First-principles data

## hydroxylated (101) face of α-cristobalite SiO2 with 4.9 OH nm⁻² present as single silanols, band of the Si-O stretch of OH bonded to Hf and Si (one mode per cell) at the reacting site after the step O-HfCl3* + iPrOH → O-HfCl2(OiPr)* + HCl (earlier: HfCl4 binds at O-H and loses Cl as HCl), cell area 1.6 nm²
PBEsol results
remark: not checked against measurements; another conformer than in r2SCAN+rVV10; the product may have lower forms; rough, from few k-points
infrared intensity (per cell, summed over both in-plane directions): 260 km/mol